First-principles data

transition-state theory on rev-vdW-DF2//r²SCAN+rVV10 predicts that the reaction AlMe3 → C3H8Al* + H* (by C-H scission; AlMe3 = trimethylaluminium) at a full inhibitor layer of butanethiol (bound by BuSH → C4H9S* + ½ H2; 5.7 per nm²), less one molecule per cell, on bare ruthenium(0001) (supercell area 1.57 nm², p_gas = 10 Pa) (remark: not checked against measurements; assumes that the H is carried off; from a constrained structure, not a true saddle; other bonds change too; the top may be a constrained point on the way into the layer; with estimated vibrations) has a log10 of the net rate per site in s⁻¹ at 150 °C, ignoring competing reactions of -1.3, a log10 of the net rate per site in s⁻¹ at 250 °C, ignoring competing reactions of -1.3 and a log10 of the net rate per site in s⁻¹ at 350 °C, ignoring competing reactions of -1.2.
r²SCAN predicts that elemental silicon (Si) (Fd-3m) (under [111] uniaxial compressive stress) has a transverse strain along [1-10] at 0.8% compressive strain of 0.1 %, a transverse strain along [1-10] at 2% compressive strain of 0.4 %, a transverse strain along [1-10] at 4% compressive strain of 0.7 %, a transverse strain along [1-10] at 6% compressive strain of 1.2 %, a transverse strain along [1-10] at 8% compressive strain of 1.6 % and a transverse strain along [1-10] at 10% compressive strain of 2.0 %.